crystal	space group	functional	remark	bulk modulus [GPa]
La2CoO4	Cmmm	MACE-MPA-0 (machine-learned potential)	not the ground state	132